{"formula": "hydrogenated amorphous SiCN with 21 atomic percent hydrogen (simulated as Si₄₆N₃₂C₂₆H₂₈)", "case": "reaction Si-H + H2 → Si-H + H2 of one molecule with one Si-H bond, at a representative 1.49 Å Si–H bond, with the attacked Si coordinated by 1 H, 2 N and 1 C, and the leaving H by 1 Si", "xc": "rev-vdW-DF2 on r2SCAN+rVV10 geometries", "remark": "not checked against measurements; the glass is a bond-switching model; this glass's gap and easiest reactions may be those of defects", "insertion energy of the intact molecule from the gas phase to a site beside the bond in the empty glass [eV]": -0.18}
{"formula": "luzonite-type Ga₀.₇₅Al₀.₂₅As", "case": "point defect Wᵢ, atomically ordered alloy", "xc": "r2SCAN with HSE06 band edges", "remark": "a lower state may be missing; a further charge may be stable", "most positive stable charge state [e]": 2, "lowest stable net charge [e]": 0.00}
{"formula": "diamond-cubic Ge", "sg": "Fd-3m, No. 227", "case": "V_Ge–C_Ge center, at the measured lattice, charge -2, spin 1, about Cs symmetry, nucleus: Ge with 1 C at 1.99 Å and 3 Ge at 2.48 to 2.51 Å, 1.99 Å from the atom with the most spin, mean of 3 alike", "xc": "HSE06", "remark": "the isotropic part lacks core polarization", "⁷³Ge principal hyperfine coupling constant of smallest magnitude [MHz]": 5.86, "⁷³Ge A-tensor principal component (second largest in magnitude) [MHz]": 6.45, "largest-magnitude principal value of the ⁷³Ge hyperfine tensor [MHz]": 6.78}
{"formula": "an extra Pt atom in organosilicate glass (SiCOH) with CH2 as a quarter of its bridges", "case": "charge +2, mean over cells' lowest sites", "xc": "r²SCAN", "remark": "the glass is a bond-switching model", "Bader charge of Pt [e]": -0.46, "net spin magnetization [μ_B]": 0.0}
{"formula": "interstitial hydrogen in amorphous indium magnesium zinc oxide (In:Mg:Zn = 3:1:2)", "case": "site average", "xc": "HSE06 (relaxed in HSE06)", "remark": "a learned potential made the glass; not checked against measurements; the RPA puts such levels lower in energy; some of its traps are shallow in r2SCAN, and may ionise in a larger cell", "(1+/1-) charge transition level below the CBM [eV]": -0.69, "position of the +1/-1 charge-state transition below the conduction band bottom, once each charge state has taken any downhill hop [eV]": -0.71}
{"formula": "reaction SiH₂Cl₂* → SiHCl₂* + H* on Ni-terminated δ-Ni₂Si(100) (axes b < a < c) precovered with 5.7 CO per nm²", "case": "1.05 nm² of surface per periodic cell", "xc": "optB88-vdW//rev-vdW-DF2", "remark": "not checked against measurements; the layer rearranges into a higher form than its reference, and a lower one may exist; an adsorbed state may be short-lived", "reaction energy at infinite separation of the adsorbed species [eV]": -0.07}
{"formula": "Nb", "sg": "Im-3m", "case": "Ti migration by the vacancy mechanism, path: the lowest for long-range travel, on Nb's site, paired with a vacancy of Nb", "xc": "r²SCAN", "remark": "an unconfirmed saddle", "migration energy ΔEm [eV]": 0.49}
{"formula": "(0001)-oriented α-Al₂O₃ with its surface hydroxylated to 15.3 bridging OH per nm²", "case": "C atom (in CH3AlClO3; bonded to 2 H, O and Al) of the adsorbed product of the step O-AlMeCl* + O3 → O-AlCl(CH2-OOOH)* (earlier: AlMe2Cl monomer binds at O-H and loses Me as CH4), adsorption density 0.73 nm⁻²", "xc": "HSE06 ΔSCF on r2SCAN+rVV10 geometries", "remark": "not checked against measurements; the product may have lower forms", "C 1s core-level shift with respect to C bound to 3 H and Al in gaseous dimethylaluminum chloride [eV]": -0.97}
{"formula": "layered hexagonal (held flat) AlN with Be on 16.7% of the cation sites and Ge on 16.7% of the cation sites", "case": "stress-free, one quasi-random Al32Be8Ge8N48 cell", "xc": "PBEsol", "remark": "not checked against measurements", "ΔE relative to wurtzite [meV per formula unit]": 291.2}
{"formula": "OH-terminated m-ZrO₂(-111) (4.5 bridging OH nm⁻²)", "case": "surface Zr atom (bonded to 6 O, and to N of the adsorbate; 1.4 Å below the adsorbate-free surface's top heavy atom) beside intact adsorbed Hf(NMe2)4, adsorption density 0.75 nm⁻²", "xc": "r2SCAN ΔSCF on r2SCAN+rVV10 geometries", "remark": "its lab check passed, but had no case like this; a bond of the surface opens; less sure for a transition metal in a compound", "XPS chemical shift of Zr 3d5/2 from the substrate component [eV]": -0.08, "initial-state component of the Zr 3d5/2 binding energy shift with respect to the substrate line [eV]": -0.05, "Zr 3d5/2 core-level shift from the substrate line (final-state part only) [eV]": -0.03}
{"formula": "clean Ge(001)-(2×1)", "case": "reaction SiHCl3(g) → SiCl3* + H* (dissociative adsorption; SiCl3 goes to the Sn atom and H to the Ge atom) at the two atoms of one dimer (bare Ge and bare Sn), cell cross-section 2.56 nm² parallel to the surface", "xc": "r2SCAN+rVV10", "remark": "this method missed its lab check on barriers", "barrier height referenced to the adsorbed state [eV]": 0.81, "ETS − E(separated reactants) [eV]": 0.37, "backward reaction barrier [eV]": 1.76, "effective energy barrier (largest climb from any state to any later state on the path) [eV]": 0.81}
{"formula": "reaction Rh(cod)(Cp)* → Rh(cod)* + (Cp)* on Rh(211) precovered with 11.2 H per nm²", "case": "1.78 nm² cell, cod: 1,5-cyclooctadiene", "xc": "harmonic transition-state theory on RPBE//rev-vdW-DF2", "remark": "the barrier may be too high, as the path starts above the reactants' lowest state; may be too fast, as any rise to the separated fragments isn't counted", "log10(sr) at 300 °C, with sr the reactive sticking coefficient without blocking by the layer": -21.8}
{"formula": "In-Ga-O in the amorphous phase (In:Ga at. ratio 3:1)", "case": "O atom (bonded to 2 In and 2 Ga at 1.88 to 2.38 Å), defect-free, melt-quenched sample 5", "xc": "r²SCAN", "remark": "such values missed their lab check; a learned potential made the glass", "oxygen-17 quadrupolar coupling C_Q [MHz]": 2.88, "asymmetry parameter of the nuclear quadrupole interaction": 0.67}
{"formula": "amorphous In-Ga-Zn oxide (In:Ga:Zn = 5:1:6)", "case": "O atom (bonded to 4 Zn; 3.13 Å from the defect) at an O vacancy (charge 0; the missing O was bonded to 2 In and 2 Zn; nearest metals In at 1.6 Å, In at 1.9 Å, Zn at 2.3 Å, Zn at 2.7 Å and Zn at 2.9 Å)", "xc": "r²SCAN", "remark": "such values missed their lab check; a learned potential made the glass", "oxygen-17 quadrupolar coupling C_Q [MHz]": 1.75, "asymmetry parameter of the nuclear quadrupole interaction": 0.35}
{"formula": "monoclinic HfO₂", "sg": "P2₁/c, No. 14", "case": "point defect Feᵢ, net spin moment: 4 μB for charge +2, 3 μB for charge +1", "xc": "r²SCAN", "remark": "the spin is unsure; a lower electronic state was found; from an extrapolated curve; such barriers missed their lab check, and real ones can be far lower", "classical electron-capture energy barrier from the crossing of the configuration-coordinate curves, initial charge +2 [eV]": 0.46}
{"formula": "an extra Br atom in amorphous Ti37Al27C36", "case": "in one cell, at the highest saddle of the easiest endless path, with nearby atoms Al 2.44, Al 2.53, Ti 2.55, Ti 2.56, Ti 2.86, Ti 3.25 Å away, without zero-point energy", "xc": "RPBE on rescaled r2SCAN geometries", "remark": "not checked against measurements; the chain of hops may not join up in DFT; for H in metallic glasses such barriers are mostly above the measured ones; a learned potential made the glass", "energy barrier to permeation per permeating atom measured from gas-phase Br₂ [eV]": 2.90}
{"formula": "formation of HCOO* and H* from HCOOH* on the Ru(0001) slab with Cp preadsorbed at a surface density of 1.9 nm⁻²", "case": "1.59 nm² of surface per periodic cell", "xc": "rev-vdW-DF2", "d(O–H) at the transition state for the bond being cleaved [angstrom]": 1.32, "TS imaginary mode frequency with a frozen slab (absolute value) [cm-1]": 1046, "net QTAIM charge on the adsorbate in the transition state [e]": -0.41, "ZPVE correction to the forward barrier height [eV]": -0.16}
{"formula": "Ga-Zn-O in the amorphous phase (Ga:Zn at. ratio 1:5)", "case": "O atom (bonded to 1 Ga and 2 Zn; 2.87 Å from the defect) at an O vacancy (charge +2; the missing O was bonded to 2 Ga and 1 Zn; nearest metals Ga at 2.1 Å, Zn at 2.6 Å, Zn at 3.0 Å, Ga at 3.3 Å and Zn at 3.4 Å)", "xc": "LAK on r2SCAN geometries", "remark": "such values missed their lab check; a learned potential made the glass", "oxygen-17 quadrupolar coupling C_Q [MHz]": 5.38}
{"formula": "Ru₂Al₃", "sg": "I4/mmm, No. 139", "case": "Os diffusing by the vacancy mechanism, on the Al sublattice, in a pair with one Al vacancy", "xc": "optB86b-vdW on r2SCAN geometries", "remark": "not checked against measurements; the host rearranges differently round the pair and the lone vacancy; in the lowest pair an atom of Ru has filled the Al vacancy and left its own site empty", "solute–vacancy binding energy (positive = attractive) [eV]": 0.66}
{"formula": "W_3 cluster on Si(100)-(2×1) with Cl on both dimer atoms, one apiece", "case": "minimum-energy geometry found, adsorbate–surface reaction allowed", "xc": "r2SCAN+rVV10", "remark": "it reacts with the surface, and a lower structure may well be missing", "shortest W-W bond length in the cluster [angstrom]": 2.41, "distance to the nearest surface Cl atom [angstrom]": 2.22, "net spin magnetization of the cluster by Hirshfeld partitioning [μ_B]": 0.0, "cluster–support adhesion energy, E_adh (gas-phase cluster fixed in the adsorbed geometry as reference, positive for binding) [eV]": 11.78}
{"formula": "wurtzite GaN", "case": "B_Ga–As_N center, charge +1, Cs symmetry, local vibrational mode: the 3rd highest of 7, mostly of atoms other than the defect's B, in a phonon gap", "xc": "r²SCAN", "squared amplitude of the normalised mass-weighted eigenvector on one N atom at a distance of 1.57 Å from the defect B": 0.55, "proportion of the vibrational mode's kinetic energy carried by an N neighbour 1.58 Å away from the B of the defect (greater share of 2 such neighbours)": 0.17, "fractional contribution to the mode's kinetic energy from the smaller contributor of 2 nitrogen atoms 1.58 Å from the defect's boron": 0.11}
{"formula": "a-In–Ga–Zn–O with cation ratio In:Ga:Zn = 1:3:2", "case": "O atom (neighbours Zn at 1.99 Å (which has 4 O), Zn at 2.03 Å (4 O), In at 2.11 Å (5 O), In at 2.12 Å (5 O); 2.42 Å from the defect) at interstitial H (charge -1; as H on metal; nearest metals Zn at 1.8 Å, In at 2.0 Å, Zn at 2.6 Å, Ga at 2.8 Å and Ga at 2.9 Å)", "xc": "r²SCAN", "remark": "such values missed their lab check; a learned potential made the glass; usually not the lowest form at this charge", "oxygen-17 quadrupolar coupling C_Q [MHz]": -1.47, "asymmetry parameter of the nuclear quadrupole interaction": 0.78}
{"formula": "Nb2N", "sg": "P-31m", "case": "Be migration by the vacancy mechanism, on Nb's site, paired with a vacancy of Nb", "xc": "RPBE on r2SCAN geometries", "remark": "not checked against measurements", "solute–vacancy binding energy (positive = attractive) [eV]": 0.26}
{"formula": "Pca2₁ ZrO₂ with Y on 6.25% and V on 6.25% of the cation sites", "case": "zero stress, one Zr₂₈Y₂V₂O₆₄ special quasirandom structure (SQS)", "xc": "PBEsol", "remark": "not checked against measurements; uncertain, as one strain is very soft", "Hill-averaged bulk modulus [GPa]": 182, "shear modulus (Voigt–Reuss–Hill average) [GPa]": 79}